DFT results

| formula | space group | system | functional | remark | result |
|---|---|---|---|---|---|
| Ga-doped cubic ZnS (F-43m) with 3.12% of the Zn sites substituted (8.0×10²⁰ cm⁻³) | - | periodic array of neutral dopants, at the undoped r2SCAN lattice, no spin-orbit coupling | r2SCAN | not checked against measurements; its carriers are neither clearly free nor bound | computed mean position of the majority-spin Ga s level in the band gap with respect to the valence band top 2.57 eV; computed bottom of the majority-spin Ga s level in the gap above the valence band edge 2.34 eV; computed upper band edge of the in-gap Ga s level (majority spin) above the VB edge 2.62 eV; filling of the majority-spin gallium s level in the gap 97 %; Ga site projection of the spin-majority Ga s-derived gap state 39 % |
| Pd2Si | P-62m, #189 | Ni_{Pd} center, the lowest of the inequivalent sites, rich limits set by the pure elements or spontaneous vacancies, ignoring other compounds | r2SCAN | not checked against measurements | defect formation energy of dissolved Ni, Pd-rich chemical potentials, bulk Ni reference 0.34 eV; defect formation energy of dissolved Ni, Si-rich chemical potentials, bulk Ni reference -0.70 eV |
| In-Ga-O in the amorphous phase (In:Ga at. ratio 1:5) | - | O atom (bonded to 3 Ga at 1.87 to 1.94 Å), defect-free, quenched sample 5 | HSE06 on r²SCAN geometries | such values missed their lab check; a learned potential made the glass | ¹⁷O quadrupolar coupling constant C_Q 6.92 MHz |
| baddeleyite-type HfO2 | - | Sn_{Hf}-N_{O} complex, charge 0, spin 1/2, on the O site with 3 Hf at a mean 2.08 Å, about C1 symmetry, nucleus: Hf with 6 O at 2.03 to 2.23 Å and 1 N at 2.16 Å, 2.16 Å from the atom with the most spin | r²SCAN on HSE06 geometries | this charge is never the stable one; the isotropic part lacks core polarization | isotropic hyperfine coupling constant of ¹⁷⁷Hf -26.9 MHz; axial part (A∥ − A_iso)/2 of the ¹⁷⁷Hf hyperfine tensor -1.02 MHz |
| amorphous HfAl2O5 | - | reaction Hf-O + NH3 → Hf-NH2 + H-O of one molecule with one Hf-O bond, at one 2.12 Å bond picked as typical, with the attacked Hf bonded to 6 O, and the leaving O to 2 Al and 1 Hf at angles of 117° and 132° to the bond | r²SCAN+rVV10 | this method missed its lab check on reaction energies; a learned potential made the glass; other bonds change too; the search is unsure in glasses with a metal; the attacked bond doesn't fully break | ΔEr with respect to the isolated gas molecule and the empty glass host (exothermic if < 0) 1.85 eV |
| AlN(0001) with 3/4 ML OH and 1/4 ML H2O on the Al top layer | - | recoil ejection of H from the surface, kick along the outward normal to the H atom, which has 1 H-O bond to the surface and is outermost, 1.00 nm² cell at 0 K | r²SCAN+rVV10 on r²SCAN geometries | not checked against measurements | rigid dissociation energy for loss of neutral H (no atoms relaxed) 5.37 eV |
| decomposition of surface-bound SiH2I to surface-bound SiH2 and I on Si-terminated ZrSi2(021) (c < a < b) | - | - | RPBE//rev-vdW-DF2 | not checked against measurements; a pose with a barely broken bond is lower | reaction energy with each species adsorbed separately -0.60 eV |
| short-circuited TiN(111)/Hf0.5Zr0.5O2(001)/TiN(111) capacitor with a polar Pca2_1 film and N-terminated electrodes | - | 8 cation planes thick, ordered alloy, rock-salt TiN strained to fit the film, abrupt single-domain model, polarization counted from cubic fluorite, with 1 O removed for each outermost cation at its top interface, polarized toward the top interface, at the interface that the polarization points away from | r²SCAN+rVV10 | not checked against measurements; an electrode reconstructed | areal number density of film O to electrode Ti contacts 8.8 per nm²; shortest distance from a film oxygen atom to an electrode titanium atom 1.94 Å; ⟨d⟩ of O(film)–Ti(electrode) contacts 2.19 Å; areal number density of film Hf to electrode Ti contacts 5.0 per nm²; shortest distance from a film hafnium atom to an electrode titanium atom 3.23 Å; ⟨d⟩ of Hf(film)–Ti(electrode) contacts 3.51 Å |
| the gas-phase dissociative ionization e⁻ + ScPhCl2 → ScCl2⁺ + Ph + 2 e⁻ | - | - | r²SCAN-D4//ωB97X-D3(BJ) | not checked against measurements | minimum energy thermochemically required for the reaction at 0 K 10.32 eV |
| amorphous In-Ga-Zn oxide (In:Ga:Zn = 1:2:1) | - | In atom (bonded to 5 O; 3.82 Å from the defect) at an O vacancy (charge +2; the missing O was bonded to 2 Ga and 1 Zn; nearest metals Zn at 2.1 Å, Ga at 2.3 Å, Ga at 2.9 Å, Ga at 3.0 Å and Zn at 3.7 Å) | r2SCAN | such values missed their lab check, which had only other elements; a learned potential made the glass | C_Q (e²qQ/h) of ¹¹⁵In 96 MHz; quadrupolar asymmetry parameter ηQ 0.56 |
| HfZrO4 | Pc, #7 | Y_{Hf}-Ti_{Hf} complex, polar orthorhombic phase, Hf and Zr in alternate (001) planes, charge -1, atom: O with 1 Ti at 1.82 Å, 1 Zr at 2.24 Å and 1 Y at 2.34 Å, 1.8 Å from the defect | r2SCAN | - | ground-state partial charge on oxygen from Bader analysis -1.23 e; shift in the QTAIM atomic charge of O from its value in the defect-free crystal 0.09 e |
| amorphous InGaZnO4 with 6.9 OH groups/nm² | - | N atom (in C4H13HfN2O; bonded to 2 C and Hf, and to Ga of the surface) of the adsorbed product of the step O-Hf(NMe2)3* + H2O → O-Hf(NMe2)2(OH)* + HNMe2 (earlier: Hf(NMe2)4 binds at O-H and loses NMe2 as HNMe2), coverage 0.86 per nm² | PBEsol ΔSCF on r²SCAN+rVV10 geometries | not checked against measurements; one small patch, and a learned potential made the glass; the surface is metastable, as it has a lower form; the product may have lower forms | ΔEB(N 1s) vs. N bonded to 2 C and 1 Hf in Hf(NMe2)4(g) 0.59 eV |